First-principles data

WC gives BaSr2CdTe4 [P2/m] a calculated smallest direct gap of 0.605 eV. vdW-DF2 predicts that NaLiGe2Cl6 [R3] has a calculated band gap of 3.29 eV. DFT-HSE06 gives Ba2PbTe3 [P-3m1, #164] a volume of 40.5 Å³ per atom. DFT-PBEsol predicts that Co2FePt5 [Cmmm, #65] has a volume of 13.6 Å³ per atom. DFT-PBEsol predicts that LaO2 [Fm-3m] has a shear modulus (Hill average) of 23.46 GPa, a Young's modulus (Hill average) of 66.27 GPa and a Poisson's ratio (Hill average) of 0.412. rev-vdW-DF2 predicts that BBrH5N [Cmc21, #36] has a volume of 10.7 Å³ per atom. DFT-HSE06 predicts that ZrBi2Sb [Cmc21] (remark: without LO-TO splitting) has a top optical phonon of 175 cm⁻¹. LAK gives PbMoF6 [P312] a net moment of 0.25 μB per atom.